Simulation summary

crystal & symmetry & case & functional & remark & result \\
\hline
Ru$_{2}$Al$_{3}$ & I4/mmm, tetragonal & dissolved Nb, chemical potentials bounded by the elemental phases or spontaneous vacancy formation, competing compounds not considered & PBEsol on r2SCAN geometries & the same calculation in r2SCAN missed its lab check; this route is in doubt & equilibrium activation energy of diffusion by Ru vacancies, from its most stable site (Ru-rich) 8.05 eV; equilibrium activation energy of diffusion by Al vacancies, from its most stable site (Ru-rich) 3.14 eV; equilibrium activation energy of diffusion by Ru vacancies, from its most stable site (Al-rich) 3.73 eV; equilibrium activation energy of diffusion by Al vacancies, from its most stable site (Al-rich) 4.41 eV \\
amorphous ternary oxide containing gallium and zinc in a mole ratio of 5 to 1 & - & O atom (bonded to 3 Ga and 1 Zn; 2.90 Å from the defect) at an O vacancy holding two H (charge +2; as one H on metal and a hydroxyl; the missing O was bonded to 3 Ga; nearest metals Ga at 1.8 Å, Ga at 2.0 Å, Ga at 2.2 Å, Ga at 3.1 Å and Zn at 3.6 Å) & r2SCAN meta-GGA & not checked against measurements; a learned potential made the glass; without the cell's charged background, about 0.2 eV higher per unit of positive charge; with the core hole its sign may differ & initial-state O 1s binding-energy shift (relative to its element's mean in the defect-free film) 0.47 eV; initial-state O 1s binding-energy shift (relative to the same atom without the defect) 0.04 eV \\